- EuMn2As2 in P-3m1, neutral B interstitial, 30-atom cell: DFT-PBEsol N(E) within ~0.4 eV of EF 1.492 states/eV per atom, total magnetization of the cell 0.000 μ_B, highest spin magnetic moment among all atomic sites 6.705 μ_B
- L12 TiPd3, Li_Ti, 1 out of 8: DFT-HSE06 (remark: doubtful: the average over energy may be far from the value at the Fermi level itself, and can even change the other way) N(E) within ~0.4 eV of EF 0.169 states/eV per atom